With VASP (mBJ), we obtain for 10 µm of 2H-BN, doped to 2e16 cm⁻³ (remark: an upper limit) a base-10 logarithm of the tunnel current density at breakdown of -20 A/cm².
Calculations on C15 LaRu2 (space group No. 227) (ion: H, by: interstitial) with the learned potential PET-OMat (on structures that it relaxed and DFT didn't) yield a ML-potential diffusion barrier for interstitial H of 0.45 eV and a 3D migration barrier of interstitial H (machine-learning potential) of 0.45 eV.
With r²SCAN, we obtain for Pd13Tl3 (space group Im-3m) an average volume per atom of 16 Å³ per atom.
Calculations on Cs2PdPt2Se4 (space group No. 69) with r²SCAN+rVV10 yield a magnetization M of 0.0 μB/atom.
Calculations on PtRhO2N (space group No. 14) with r²SCAN yield a shear modulus of 127 GPa and a Young's modulus (Y) of 329 GPa.
Calculations on Na5C2H3Cl5 (space group No. 10) with r²SCAN yield a calculated direct band gap of 5.43 eV.
Calculations on KYTiO4 (space group No. 62) with DD-r²SCANH with spin-orbit coupling yield a smallest vertical gap relative to the band gap E_g, both from DD-r2SCANH of 0.12 eV.
Calculations on BaTiF6 (space group No. 166) with r²SCAN yield a calculated direct band gap of 5.17 eV.